With rev-vdW-DF2, we obtain for CH3CH(CH3)CH3_ads on ruthenium (0001) a shortest adsorbate-to-substrate H–Ru bond distance of 2.01 angstrom, a d(C–C) in the adsorbate of 1.52 angstrom and a d(C–H) in the adsorbate of 1.15 angstrom.